Calculated properties

1. tetragonal NiIr4 [I4/m]: PBEsol+DMFT theoretical bandgap energy 0.00 eV
2. tetragonal LiAg2AsTe4 [I-4]: PET-OMAD-S (machine-learned potential) volume per atom 30.0 Å3/atom
3. HfZrMoRh [F-43m]: PBEsol θ_D^el 339.8 K
4. tetragonal ZnMnSe2 [P-4m2]: r2SCAN theoretical bandgap energy 1.97 eV